Computed values

1. orthorhombic Cs2PdPt2Se4 (#69): DFT-PBEsol bulk modulus 21 GPa